First-principles data

compound & case & method & remark & result \\
\hline
N on Si's site with added H near the interface of pseudomorphic Si0.75Ge0.25 on Si(001) & 0.3 Å into the Si0.75Ge0.25 from interface 1 & HSE06 & one site in one model; the passivant doesn't stay bonded at the defect; not checked against measurements & binding energy Eb referenced to an isolated H atom, positive for a bound state, with the defect charge unchanged at 0 2.60 eV; Eb vs. free H atom (EF = EV of Si₀.₇₅Ge₀.₂₅, positive when bound) 2.57 eV; binding energy relative to an isolated H atom with the Fermi level at midgap of Si₀.₇₅Ge₀.₂₅ (positive = bound) 2.60 eV; E_bind(H) (isolated-atom reference, exothermic positive, EF = E_CBM of Si₀.₇₅Ge₀.₂₅) 2.27 eV \\
N on O's site with added H near the interface of amorphous SiO2 on amorphous InGaZnO4 (model 2) & 3.5 Å into the amorphous InGaZnO4 from interface 2 & r2SCAN & one site in one model; not checked against measurements & binding energy Eb referenced to an isolated H atom, positive for a bound state, with the defect charge unchanged at 0 4.49 eV; binding energy of H relative to a free H atom (positive if bound), Fermi level at midgap of amorphous InGaZnO₄ 4.41 eV; binding energy Eb referenced to an isolated H atom, positive for a bound state, for the Fermi level at the conduction band minimum of amorphous InGaZnO₄ 3.66 eV \\
a regular Si-Si bond with added H near the interface of SiO2 on Si0.5Ge0.5(001) strained to Si & 1.6 Å into the Si0.5Ge0.5 from interface 1 & HSE06 & one site in one model; not checked against measurements & binding energy Eb referenced to an isolated H atom, positive for a bound state, with the defect charge unchanged at +1 2.73 eV; Eb vs. free H atom (EF = EV of Si₀.₅Ge₀.₅, positive when bound) 1.34 eV \\
a Si vacancy with added H near the interface of HfO2/SiO2 on Si0.75Ge0.25(001) strained to Si & 3.1 Å into the Si0.75Ge0.25 from interface 1, the upper (001) face of Si0.75Ge0.25 against SiO2 & HISS & one site in one model; a nearby site is lower; a lower state of another sort isn't counted; not checked against measurements & binding energy Eb referenced to an isolated H atom, positive for a bound state, with the defect charge unchanged at -1 3.23 eV; binding energy relative to an isolated H atom with the Fermi level at midgap of Si₀.₇₅Ge₀.₂₅ (positive = bound) 3.45 eV \\
P_Si + H near the HfO₂/Si(001) interface & 8.5 Å into the Si from interface 1, the upper (001) face of Si against HfO2 & r2SCAN & one site in one model; the passivant doesn't stay bonded at the defect; not checked against measurements & energy gained on binding a free hydrogen atom when the Fermi level lies at the valence band maximum of silicon 0.90 eV; Eb vs. free H atom (EF at Si midgap, positive if bound) 1.20 eV; binding energy relative to an isolated H atom with the Fermi level at the Si conduction band minimum (positive = bound) 1.58 eV \\
an N vacancy with added H near the interface of Al2O3 on Al0.25Ga0.75N(0001) & 1.5 Å into the Al0.25Ga0.75N from interface 1, the Ga face, (0001), of Al0.25Ga0.75N against Al2O3 & HSE06 & one site in one model; the defect moves or rebonds away from this site; includes a wider rearrangement of the stack; not checked against measurements & E_bind(H) (isolated-atom reference, exothermic positive, EF = E_CBM of Al₀.₂₅Ga₀.₇₅N) 2.20 eV \\
P on Si's site with added H near the interface of nitrided SiO2 on the polar faces of 4H-SiC & 3.3 Å into the 4H-SiC from interface 1, the Si face, (0001), of 4H-SiC against nitrided SiO2 & HSE06 & one site in one model; the passivant doesn't stay bonded at the defect; not checked against measurements & binding energy Eb referenced to an isolated H atom, positive for a bound state, with the defect charge unchanged at 0 2.34 eV; H binding energy Eb (free-atom reference, positive if bound, EF at 4H-SiC midgap) 0.75 eV; Eb vs. free H atom (EF = Ec of 4H-SiC, > 0 if bound) 2.16 eV \\
carbon substituting for oxygen together with added hydrogen near the amorphous HfO₂/amorphous InGa₃Zn₂O₈ interface & 0.1 Å into the amorphous HfO2 from interface 1 & r2SCAN & one site in one model; includes a wider rearrangement of the stack; not checked against measurements & binding energy Eb referenced to an isolated H atom, positive for a bound state, with the defect charge unchanged at 0 3.00 eV \\
N dangling bond (backed by two Si) with added H near the interface of Si₃N₄ on the polar faces of GaN & 5.4 Å into the amorphous Si3N4 from interface 1, the Ga face, (0001), of GaN against Si3N4 & HISS & one site in one model; a lower structure may be missing; not checked against measurements & binding energy relative to an isolated H atom with the Fermi level at midgap of GaN (positive = bound) 4.90 eV; E_bind(H) (isolated-atom reference, exothermic positive, EF = E_CBM of GaN) 3.05 eV \\
oxygen vacancy with incorporated hydrogen near the interface between amorphous HfO₂ and the amorphous InGaZnO₄ beneath it & 5.7 Å into the amorphous HfO2 from interface 1 & HISS & one site in one model; a lower structure may be missing; not checked against measurements & binding energy Eb referenced to an isolated H atom, positive for a bound state, with the defect charge unchanged at +2 -0.29 eV \\
N-vacancy center plus extra H in the near-interface region of the Si₂N₂O/Si(001) structure & 0.2 Å into the Si from interface 1 & HISS & one site in one model; the defect moves or rebonds away from this site; not checked against measurements & binding energy Eb referenced to an isolated H atom, positive for a bound state, with the defect charge unchanged at +1 2.03 eV \\
an O vacancy with added H near the interface of amorphous Al2O3 on amorphous SiO2 & 2.1 Å into the amorphous Al2O3 from interface 1 & HSE06 & one site in one model; an unsure charge correction; a lower structure may be missing; the passivant doesn't stay bonded at the defect; its depth differs with its charge; not checked against measurements & binding energy Eb referenced to an isolated H atom, positive for a bound state, with the defect charge unchanged at +2 0.36 eV; E_bind of H (isolated-atom reference, positive = stable against loss of the atom), EF at the amorphous Al₂O₃ VBM 3.97 eV \\
tungsten substituting for gallium together with added hydrogen near the amorphous Al₂O₃/amorphous InGaZnO₄ interface & 2.6 Å into the amorphous InGaZnO4 from interface 2 & HSE06 & one site in one model; includes a wider rearrangement of the stack; an unsure charge correction; its depth differs with its charge; not checked against measurements & E_bind of H (isolated-atom reference, positive = stable against loss of the atom), EF at the amorphous InGaZnO₄ VBM 5.80 eV; binding energy of H relative to a free H atom (positive if bound), Fermi level at midgap of amorphous InGaZnO₄ 4.49 eV; binding energy Eb referenced to an isolated H atom, positive for a bound state, for the Fermi level at the conduction band minimum of amorphous InGaZnO₄ 3.17 eV \\
H-decorated V_N near the interface between Al₂O₃ and GaN(0001) & 0.9 Å into the GaN from interface 2, the N face, (000-1), of GaN against Al2O3 & r2SCAN & one site in one model; includes a wider rearrangement of the stack; not checked against measurements & binding energy Eb referenced to an isolated H atom, positive for a bound state, with the defect charge unchanged at +1 1.12 eV; E_bind(H) (isolated-atom reference, exothermic positive, EF = E_CBM of GaN) 1.66 eV \\